At the r2SCAN+U shifted to the HSE06 gap level, CeYAl₂O₆ [Imm2] shows a refractive index na at 589 nm of 1.96, a RI at 589 nm (along b) of 1.95 and a RI at 589 nm (along c) of 1.99.
At the r2SCAN+U shifted to the HSE06 gap level, CuNi₃O₄ [Cmmm] shows a refractive index na at 589 nm of 2.54, a RI at 589 nm (along b) of 2.29 and a RI at 589 nm (along c) of 2.55.